Formula & Space group & Functional & Result \\
\hline
rhombohedral ZrV$_{2}$Pd$_{9}$ & R$\bar{3}$m & DFT-r2SCAN & d$_{NN}$(V–Pd) 2.72 Å; nearest-neighbour Pd–Pd distance 2.75 Å; d$_{NN}$(Zr–Pd) 2.78 Å \\
tetragonal ScMnPd$_{2}$ & P4/mmm & DFT-r2SCAN & d$_{NN}$(Mn–Pd) 2.77 Å; d$_{NN}$(Sc–Pd) 2.77 Å \\